First-principles data

r2SCAN+rVV10 predicts that ordered Bi2Te1.5Se1.5 (No. 160) has a mean free path above which phonons carry half of the heat at 300 K (Boltzmann transport, r²SCAN) of 38.5 nm, a direction-averaged phonon thermal conductivity of the isotopically pure crystal at 300 K from the Boltzmann transport equation with r2SCAN of 1.59 W/m·K and a r2SCAN BTE 4ph share of heat-carrying phonon scattering at T = 300 K of 6.9 %.
DD-RSH-CAM with spin-orbit coupling gives RuC4O4 (ruthenium tetracarbonyl) (No. 72) a theoretical VBM–CBM gap of 4.3 eV.
r2SCAN+rVV10 predicts that Ba3MgTl (No. 63) has a theoretical VBM–CBM gap of 0.0 eV.
DFT-r2SCAN predicts that YHfZr2N4 (No. 160) has a bulk elastic modulus of 242 GPa.
DFT-r2SCAN predicts that Ti4BeN2 (No. 63) has a bulk elastic modulus of 196 GPa.
r2SCAN+rVV10 gives Sc2AsSe (No. 194) a bulk elastic modulus of 92 GPa.
DFT-HSE06 gives CuAu-ordered GaAlN2 (P-4m2) a ΔH_f of -1.0 eV/atom.
r2SCAN0 predicts that palmierite-type Ba3Nb2O8 (No. 166) has a theoretical minimum direct band gap of 7.43 eV, a density ρ of 5.38 g/cm³ and a formation energy ΔE_cp relative to the most competing phases of 30 meV per atom.